Simulation summary

Task: estimate the DFT (PBE) result for lutetium tantalate (Cmmm) (remark: doubtful).
Answer: hole mass (harmonic mean over directions) 2.073 m_e

Q: What does DFT (PBEsol) give for ZnSc2Se2Te2 (C2)?
A: The hole mass (harmonic mean over directions) is 1.422 m_e.

Task: estimate the GFN1-xTB (tight binding) result for a 2D form of WMoSe4 (+1% biaxial strain in its plane).
Answer: hole mass (harmonic mean over directions) 0.949 m_e, energy relative to the unstrained cell 2.108 meV/atom and mean in-plane stress, positive in tension 1.042 N/m

Task: estimate the DFT (PBE) result for Mg2TeSe (P-6m2) (remark: doubtful).
Answer: hole mass (harmonic mean over directions) 0.327 m_e

Q: What does DFT (PBEsol) give for Ba2YPaO6 (Fm-3m) (remark: doubtful: the result may have an error that comes from the set-up or the analysis)?
A: The hole mass (harmonic mean over directions) is 0.965 m_e.

Task: estimate the DFT-LDA result for Mg4CdZnO6 (P-3m1).
Answer: hole mass (harmonic mean over directions) 1.329 m_e

Task: estimate the revPBE result for In3I2Br (P-6m2).
Answer: hole mass (harmonic mean over directions) 0.257 m_e

Q: What does DFT (PBE) give for BaSc2SnO6 (R32) (remark: doubtful)?
A: The hole mass (harmonic mean over directions) is 1.871 m_e.

Task: estimate the DFT-LDA result for HfZrSi2O8 (P2).
Answer: hole mass (harmonic mean over directions) 1.504 m_e

Q: What does BLYP+D3 give for In8Se5S3 (P3m1)?
A: The hole mass (harmonic mean over directions) is 0.147 m_e.

Q: What does optB86b-vdW+U give for TiGe3O8 (C2/m) (on the lattice of SnGe3O8)?
A: The hole mass (harmonic mean over directions) is 1.557 m_e.

Task: estimate the DFT (PBE) result for a sheet of InSe (-1.5% biaxial strain in its plane).
Answer: hole mass (harmonic mean over directions) 3.631 m_e, energy relative to the unstrained cell 4.094 meV/atom and mean in-plane stress, positive in tension -1.034 N/m